DFT results

Compound & Space group & Case & experiment & Theory & Remark & Result \\
\hline
tetragonal AgCs$_{5}$O$_{2}$Te & P4/mmm & - & - & GAM & doubtful & direction-averaged hole mass m$_{h}$ (harmonic mean) 1.875 m0 \\
cubic InRhRuHf & P$\bar{4}$3m & - & - & BLYP & doubtful: it includes the strain energy of another functional's geometry & enthalpy of formation -0.5 eV atom⁻¹ \\
C4H2N10O7 & Pc & at 1.5 GPa & - & DD-PBE0 & - & theoretical smallest direct gap 4.346 eV \\
La2ZnPtO6 & P21/c & - & - & DFT (PBEsol) & - & mean atomic volume 12 Å³ per atom \\
NaLiScSbS4 & P2/m & - & - & DFT-LDA & doubtful: it includes the strain energy of another functional's geometry & enthalpy of formation -1.3 eV atom⁻¹ \\
monoclinic C$_{5}$H$_{5}$ClIN & P2$_{1}$/m & uniaxially strained by -0.75% along [001] & - & evGW0@PBEsol & - & theoretical smallest direct gap 4.908 eV \\
NaCl-type SnSe & - & ε$_{biax}$ = +2.25% in the (111) plane, all other strains zero & - & DFT (PBEsol) & - & mean NN distance 3.018 Å; shortest Se nearest-neighbour distance 3.018 Å; longest Se bond length in the first coordination shell 3.018 Å \\
orthorhombic ZnAgSc$_{2}$ & Pmma & - & - & OFR2 & doubtful: it includes the strain energy of another functional's geometry & enthalpy of formation -0.3 eV atom⁻¹ \\
orthorhombic SnCa$_{2}$Ba & Cmcm & (001) plane strained biaxially by -0.8% & - & DFT (PBEsol) & - & DOS near E$_{F}$ (about ±0.2 eV) 0.641 states/eV per atom; total energy per atom referenced to zero strain 0.656 meV atom⁻¹; direction-averaged in-plane stress σ$_{ip}$ (positive for tension) -0.291 GPa \\
tetragonal MnNb$_{2}$ & I4/mmm & - & - & PET-OMat-S (machine-learned potential) & without LO-TO splitting & highest phonon wavenumber at q = 0 (without LO–TO splitting) 241 1/cm \\
triclinic C$_{22}$H$_{32}$Se$_{4}$ & P$\bar{1}$ & - & - & PBEsol+D3(BJ) & doubtful: it includes the strain energy of another functional's geometry & enthalpy of formation 0.0 eV atom⁻¹ \\
hexagonal Sn$_{3}$AuPd$_{5}$ & P6$_{3}$/mcm & at 5 GPa & - & DFT (PBEsol) & - & mean atomic volume 16 Å³ per atom \\
Hg4Ag3 & I4/mmm & - & - & DFT (PBEsol) & - & mean atomic volume 19 Å³ per atom \\
tetragonal Li$_{3}$PSe$_{4}$ & I$\bar{4}$2m & - & - & hybrid DFT (HSE06) & - & mean atomic volume 23 Å³ per atom \\
rhombohedral NbHf$_{3}$C$_{2}$N$_{2}$ & R$\bar{3}$m & - & - & DFT (r2SCAN) & - & mean atomic volume 12 Å³ per atom \\
trigonal NiZn$_{2}$Li$_{3}$Na$_{3}$O$_{6}$ & P31m & - & - & LDA+U & - & net magnetization 0.1 μ_B/atom \\
tetragonal Ni$_{4}$Nb$_{2}$TaHfSi$_{8}$ & I4mm & antiferromagnetic order between adjacent (110) planes & - & DFT (r2SCAN) & - & net magnetization 0.0 μ_B/atom \\
hexagonal ZrTe$_{2}$ & P6$_{3}$mc & uniaxially strained by +3.6% along [11$\bar{2}$0] & - & rev-vdW-DF2 & - & theoretical band gap 0.0 eV \\
tetragonal MoNb$_{7}$ & P4/mmm & (110) plane strained biaxially by +1.5% & - & r2SCAN+D3(BJ) & - & mean atomic volume 17 Å³ per atom \\
cubic GaPdNb$_{6}$ & Pm$\bar{3}$ & - & - & PET-OMat-S (machine-learned potential) & - & bulk modulus 155 GPa \\
trigonal HgTlSbBr$_{6}$ & P312 & - & - & DFT (PBEsol) & - & elastic Debye temperature θ$_{D}$ 94.60 K \\
rhombohedral InRu$_{4}$Nb$_{3}$ & R$\bar{3}$m & ε$_{biax}$ = +1.5% in the (0001) plane, all other strains zero & - & r2SCAN+D3(BJ)-ATM & - & DOS near E$_{F}$ (about ±0.2 eV) 1.076 states/eV per atom; total energy per atom referenced to zero strain 11.44 meV atom⁻¹; direction-averaged in-plane stress σ$_{ip}$ (positive for tension) 7.185 GPa \\
BeCAs2 & I-42d & - & - & PET-OMat-S (machine-learned potential) & - & G$_{VRH}$ 35.01 GPa; VRH-averaged elastic modulus E 93.05 GPa; second-order elastic constant C$_{11}$ 152.1 GPa; second-order elastic constant C$_{12}$ 62.37 GPa; second-order elastic constant C$_{13}$ 42.87 GPa; second-order elastic constant C$_{33}$ 219.2 GPa \\
rock-salt SnTe & Fm-3m & +1.5% uniaxial strain along [111], other dimensions held & unstrained SnTe (rock salt, Fm-3m): refractive index 6.5 (300 K) & vdW-DF-cx & - & 589 nm reflectivity 72.95 %; refractive index at 589 nm 3.285; imaginary refractive index (589 nm) 5.497; refractive index at 193 nm 1.508; imaginary refractive index (193 nm) 2.087 \\
β-FeSi$_{2}$ & - & ε$_{biax}$ = +3% in the (100) plane, all other strains zero & - & hybrid DFT (HSE06) & doubtful: two programs disagree under PBEsol & m$_{e}$* 2.94 m0 \\
monoclinic Hg$_{4}$Te$_{2}$SSe & Cm & - & - & DFT (PBEsol) & - & mass per unit volume 7.874 g/cm^3; mean NN distance 2.657 Å; lattice constant a 16.40 Å; lattice parameter b 4.438 Å; unit-cell parameter c 7.658 Å; β (conventional cell) 117.8 deg \\
Mg5Sn3 & P4/mmm & - & - & PET-OMat-S (machine-learned potential) & - & G$_{VRH}$ 12.68 GPa; VRH-averaged elastic modulus E 34.55 GPa; second-order elastic constant C$_{11}$ 81.61 GPa; second-order elastic constant C$_{12}$ 25.96 GPa; second-order elastic constant C$_{13}$ 28.48 GPa; second-order elastic constant C$_{33}$ 54.18 GPa \\
tetragonal AgAu$_{5}$Sb & P4/mmm & (100) plane strained biaxially by -1.5% & - & PET-OMat-S (machine-learned potential) & - & mean atomic volume 20 Å³ per atom \\
triclinic WCrO$_{4}$ & P$\bar{1}$ & - & - & DFT (r2SCAN) & - & mean atomic volume 10 Å³ per atom \\
Sc2TiO & P63/mmc & - & - & DFT (r2SCAN) & - & mean atomic volume 16 Å³ per atom \\
tetragonal MgFe$_{2}$MnN & P4/mmm & - & - & hybrid DFT (HSE06) & - & net magnetization 1.6 μ_B/atom \\
monoclinic Cd$_{2}$As$_{3}$I & C2/c & (010) plane strained biaxially by +2% & - & DFT (PBEsol) & - & m$_{e}$* 0.25 m0 \\